{"formula": "α-Co2Si", "xc": "HSEsol", "remark": "in its own antiferromagnetic order", "net moment [μB per atom]": 0.0}
{"formula": "MoF5", "sg": "C2/m", "xc": "BEEF-vdW", "net moment [μB per atom]": 0.0}